Within PBEsol + Boltzmann transport with a constant relaxation time, Sc2Ni2Sn [P4/mbm] (r2SCAN structure) (remark: the same calculation in r2SCAN missed its lab check on Hall coefficients for a constant mean free path; the mean Hall coefficient's sign depends on the scattering that is assumed; so anisotropic that a polycrystal's value can lie far from the mean) is found to have an ordinary RH (B ∥ a, B → 0, 295 K) of 1.75 ×10⁻¹⁰ m³/C, an ordinary weak-field Hall coefficient at 295 K with the field along the c axis (negative for electron-like carriers) of -0.930 ×10⁻¹⁰ m³/C and an ordinary Hall coefficient R0 in the weak-field limit at 295 K, averaged over directions (negative for electron-like carriers) of 0.856 ×10⁻¹⁰ m³/C. Within r²SCAN+SOC + Boltzmann transport with a constant relaxation time, antiperovskite La3InN [Pm-3m] (r2SCAN structure) (remark: the same calculation in r2SCAN missed its lab check on Hall coefficients for a constant mean free path; without dispersion, so weakly bound layers or chains may lie too far apart) is found to have a normal Hall coefficient at 295 K (low field, negative for n-type conduction) of -3.85 ×10⁻¹⁰ m³/C. Within LAK + Boltzmann transport with a constant relaxation time, the nickel palladium arsenide NiPdAs [P-62m] (r2SCAN structure) (remark: the same calculation in r2SCAN missed its lab check on Hall coefficients for a constant mean free path) is found to have an ordinary RH (B ∥ a, B → 0, 295 K) of 1.73 ×10⁻¹⁰ m³/C, an ordinary weak-field Hall coefficient at 295 K with the field along the c axis (negative for electron-like carriers) of -2.80 ×10⁻¹⁰ m³/C and an ordinary Hall coefficient R0 in the weak-field limit at 295 K, averaged over directions (negative for electron-like carriers) of 0.220 ×10⁻¹⁰ m³/C. Within r²SCAN + Boltzmann transport with a constant relaxation time, intermetallic CaMg2 [P63/mmc] (r2SCAN structure) (remark: this method missed its lab check on Hall coefficients for a constant mean free path) is found to have an ordinary RH (B ∥ a, B → 0, 295 K) of 2.69 ×10⁻¹⁰ m³/C, an ordinary weak-field Hall coefficient at 295 K with the field along the c axis (negative for electron-like carriers) of 1.77 ×10⁻¹⁰ m³/C and an ordinary Hall coefficient R0 in the weak-field limit at 295 K, averaged over directions (negative for electron-like carriers) of 2.38 ×10⁻¹⁰ m³/C. intermetallic CaPt2 [P63/mmc] (r2SCAN structure) was studied in LAK + Boltzmann transport with a constant relaxation time (remark: the same calculation in r2SCAN missed its lab check on Hall coefficients for a constant mean free path; a component's sign depends on the scattering that is assumed), where its ordinary RH (B ∥ a, B → 0, 295 K) equals -8.24 ×10⁻¹⁰ m³/C, its ordinary weak-field Hall coefficient at 295 K with the field along the c axis (negative for electron-like carriers) equals 4.18 ×10⁻¹⁰ m³/C and its ordinary Hall coefficient R0 in the weak-field limit at 295 K, averaged over directions (negative for electron-like carriers) equals -4.10 ×10⁻¹⁰ m³/C. the sodium tin arsenide NaSn2As2 [R-3m] (r2SCAN structure) was studied in LAK + Boltzmann transport with a constant relaxation time (remark: the same calculation in r2SCAN missed its lab check on Hall coefficients for a constant mean free path; without dispersion, so weakly bound layers or chains may lie too far apart; the mean Hall coefficient's sign depends on the scattering that is assumed; so anisotropic that a polycrystal's value can lie far from the mean), where its ordinary RH (B ∥ a, B → 0, 295 K) equals -9.41 ×10⁻¹⁰ m³/C, its ordinary weak-field Hall coefficient at 295 K with the field along the c axis (negative for electron-like carriers) equals -4.09 ×10⁻¹⁰ m³/C and its ordinary Hall coefficient R0 in the weak-field limit at 295 K, averaged over directions (negative for electron-like carriers) equals -7.63 ×10⁻¹⁰ m³/C. the yttrium nickel aluminum germanide Y3NiAl3Ge2 [P-62m] (r2SCAN structure) was studied in PBEsol + Boltzmann transport with a constant mean free path (remark: the same calculation in r2SCAN missed its lab check; a component's sign depends on the scattering that is assumed), where its ordinary RH (B ∥ a, B → 0, 295 K) equals 0.192 ×10⁻¹⁰ m³/C, its ordinary weak-field Hall coefficient at 295 K with the field along the c axis (negative for electron-like carriers) equals -0.959 ×10⁻¹⁰ m³/C and its ordinary Hall coefficient R0 in the weak-field limit at 295 K, averaged over directions (negative for electron-like carriers) equals -0.192 ×10⁻¹⁰ m³/C. T2-phase Ta5GeB2 (r2SCAN structure) was studied in r²SCAN+SOC + Boltzmann transport with a constant mean free path (remark: the same calculation in r2SCAN missed its lab check), where its ordinary RH (B ∥ a, B → 0, 295 K) equals 5.55 ×10⁻¹⁰ m³/C, its ordinary weak-field Hall coefficient at 295 K with the field along the c axis (negative for electron-like carriers) equals 3.88 ×10⁻¹⁰ m³/C and its ordinary Hall coefficient R0 in the weak-field limit at 295 K, averaged over directions (negative for electron-like carriers) equals 4.99 ×10⁻¹⁰ m³/C. intermetallic YNiAl2 [Cmcm] (r2SCAN structure, axes a < c < b) was studied in r²SCAN + Boltzmann transport with a constant relaxation time (remark: this method missed its lab check on Hall coefficients for a constant mean free path; a component's sign depends on the scattering that is assumed; so anisotropic that a polycrystal's value can lie far from the mean), where its ordinary RH (B ∥ a, B → 0, 295 K) equals 0.620 ×10⁻¹⁰ m³/C, its ordinary RH at 295 K (H ∥ b, low-field limit, negative if electron-like) equals 2.74 ×10⁻¹⁰ m³/C, its ordinary weak-field Hall coefficient at 295 K with the field along the c axis (negative for electron-like carriers) equals 3.38 ×10⁻¹⁰ m³/C and its ordinary Hall coefficient R0 in the weak-field limit at 295 K, averaged over directions (negative for electron-like carriers) equals 2.25 ×10⁻¹⁰ m³/C. Within HSE06 + Boltzmann transport with a constant mean free path, the yttrium sulfide Y5S7 [C2/m] (r2SCAN structure, axes b < c < a) (remark: the same calculation in r2SCAN missed its lab check; a component's sign depends on the scattering that is assumed; so anisotropic that a polycrystal's value can lie far from the mean) is found to have an ordinary Hall coefficient R0 in the weak-field limit at 295 K, averaged over directions (negative for electron-like carriers) of -5.00 ×10⁻¹⁰ m³/C. B2 AgCd (r2SCAN structure) was studied in PBEsol + Boltzmann transport with a constant relaxation time (remark: the same calculation in r2SCAN missed its lab check on Hall coefficients for a constant mean free path; the lattice has imaginary phonons at 295 K in one or more functionals; the mean Hall coefficient's sign depends on the scattering that is assumed), where its normal Hall coefficient at 295 K (low field, negative for n-type conduction) equals -0.074 ×10⁻¹⁰ m³/C. Zr2SnC MAX phase [P63/mmc] (r2SCAN structure) was studied in PBEsol + Boltzmann transport with a constant mean free path (remark: the same calculation in r2SCAN missed its lab check; a component's sign depends on the scattering that is assumed), where its ordinary RH (B ∥ a, B → 0, 295 K) equals -1.96 ×10⁻¹⁰ m³/C, its ordinary weak-field Hall coefficient at 295 K with the field along the c axis (negative for electron-like carriers) equals -1.67 ×10⁻¹⁰ m³/C and its ordinary Hall coefficient R0 in the weak-field limit at 295 K, averaged over directions (negative for electron-like carriers) equals -1.86 ×10⁻¹⁰ m³/C.